First-principles data

At the DFT-r2SCAN level, monoclinic MgRhSn3 [C2/m] shows an imaginary part of the dielectric constant due to interband transitions at 3 eV of 18 and an imaginary part of the dielectric constant due to interband transitions at 5 eV of 6.5. According to DFT-r2SCAN, rhombohedral Fe3Co3Si2 [R3m] has an average Bader charge of Fe of 0.23 e, an average Bader charge of Co of -0.29 e and an average Bader charge of Si of 0.09 e. At the DFT-r2SCAN level, tetragonal K2CuPdF6 [I4/mmm] shows an average volume per atom of 14.3 Å3/atom. At the DFT-r2SCAN level, La3Pt2Cu2Ge4 [Immm] shows a reflectance (λ = 450 nm) of 38 %, a reflectance (λ = 550 nm) of 44 %, a reflectance (λ = 633 nm) of 43 % and a reflectance (λ = 650 nm) of 43 %. According to DFT-r2SCAN, monoclinic Mg2HfNb3N6 [C2/m] has a Vzz at the Mg nucleus of -0.33 ×10²¹ V/m², an EFG asymmetry parameter η at the Mg site of 0.08, a Mg NQCC (absolute value) of 1.57 MHz, a frequency of the uppermost Mg NQR line of 0.471 MHz, a Vzz at the Hf nucleus of 6.37 ×10²¹ V/m² and an EFG asymmetry parameter η at the Hf site of 0.50. At the r²SCAN+U level, La2MnGaO6 [P21/c] shows a modulus of elasticity in shear of 79.6 GPa, an elastic modulus (E) of 205 GPa, a ν of 0.29, a calculated density of 6.85 g cm⁻³, a bulk modulus under hydrostatic loading of 160 GPa and an A^U of 0.16. According to r²SCAN + spin-orbit coupling, tetragonal Y2FeIn8 [P4/mmm] has a Fe orbital moment for magnetization along the c axis of 0.073 Bohr magnetons and an orbital contribution to the Fe magnetic moment with spins oriented along the a axis of 0.082 Bohr magnetons. According to DFT-r2SCAN, La2TiIr4Si3 [P-4m2] has a bulk modulus B of 170 GPa. According to r²SCAN+rVV10, orthorhombic ZnBeTe2 [Pmn21] has a modulus of elasticity in shear of 31.9 GPa, an elastic modulus (E) of 80.4 GPa, a ν of 0.26, a calculated density of 5.44 g cm⁻³, a bulk modulus under hydrostatic loading of 55.8 GPa and an A^U of 0.22. At the DFT-r2SCAN level, monoclinic TiTaNb4 [C2/m] shows an imaginary part of the dielectric constant due to interband transitions at 0.5 eV of 108, an imaginary part of the dielectric constant due to interband transitions at 0.75 eV of 55, an imaginary part of the dielectric constant due to interband transitions at 1 eV of 27, an imaginary part of the dielectric constant due to interband transitions at 1.25 eV of 20, an imaginary part of the dielectric constant due to interband transitions at 1.5 eV of 16 and an imaginary part of the dielectric constant due to interband transitions at 2 eV of 14. According to r²SCAN+rVV10, orthorhombic SrGa2Se2S2 [Cccm] has a bulk modulus B of 39 GPa. At the DFT-r2SCAN level, hexagonal MnAl5 [P-62m] shows a Mn 3d partial density of states at the Fermi level per eV per Mn atom of 1.02 and an Al 3p partial density of states at the Fermi level per eV per Al atom of 0.18. According to DFT-r2SCAN, rhombohedral LaCu2Si [R-3m] (remark: metallic, and in good metals electrons carry most of the heat) has a ratio of bulk modulus to shear modulus of 2.24, a longitudinal wave velocity of 4.77 km s⁻¹, a shear sound velocity of 2.53 km s⁻¹, an average sound speed v_avg of 2.82 km s⁻¹, a Debye temperature θD of 318 K and a κ_min of 0.78 W/mK. According to r²SCAN+U, triclinic CoMn2Ti3(PO4)6 [P1] has an average Bader charge of Co of 1.53 e, an average Bader charge of Mn of 1.64 e, an average Bader charge of Ti of 2.49 e, an average Bader charge of P of 3.90 e and an average Bader charge of O of -1.49 e. According to DFT-r2SCAN, monoclinic Ca2MgPt2Al3 [Cm] has a platinum 5d occupation number per atom of 9.2, a centroid of the occupied Pt 5d PDOS (EF = 0) of -3.85 eV, an aluminum 3p occupation number per atom of 2.6 and a centroid of the occupied Al 3p PDOS (EF = 0) of -2.77 eV. At the r²SCAN+rVV10 level, trigonal Cs2CeCl6 [P-3m1] shows a ΔHf of -2.43 eV per atom. Experiment gives Cs2CeCl6 (phase not stated) a formation enthalpy of -1974.1 kJ/mol (298 K). At the DFT-r2SCAN level, hexagonal HoRh3Si2 [P6/mmm] shows a bulk modulus B of 194 GPa. At the DFT-r2SCAN level, tetragonal La2Co3As4 [P-4m2] shows a magnetization of 0.062 T and a spin polarization of the density of states at the Fermi level of 5 %. According to DFT-r2SCAN, rhombohedral Y3MgNi14 [R3m] has an Y 4d partial density of states at the Fermi level per eV per Y atom of 0.36 and a Ni 3d partial density of states at the Fermi level per eV per Ni atom of 0.79. At the r²SCAN+U+rVV10 level, NiCo2O6 [C2/m] shows a CBM effective mass of 5.70 m0. According to DFT-r2SCAN, monoclinic Ba3Mg7Zn4 [C2/m] has a volume-normalised absorption cross-section of a small spherical particle in water over 400–700 nm of 22 μm²/μm³ and a volume-normalised absorption cross-section of a small spherical particle in water over 700–1350 nm of 4.1 μm²/μm³. According to DFT-r2SCAN, Y6NiPt [Pmc21] has a Vzz at the Ni nucleus of 6.61 ×10²¹ V/m², an EFG asymmetry parameter η at the Ni site of 0.56, a Ni NQCC (absolute value) of 25.9 MHz and a frequency of the uppermost Ni NQR line of 13.6 MHz. According to DFT-r2SCAN, monoclinic FrIn5S8 [C2/m] has a minimum In–S interatomic distance of 2.49 Å and a minimum Fr–S interatomic distance of 3.57 Å. At the DFT-r2SCAN level, cubic Na6MgF8 [Fm-3m] shows a fluorine 2p occupation number per atom of 5.8 and a band center ε_2p − E_VBM of occupied F states of -0.67 eV.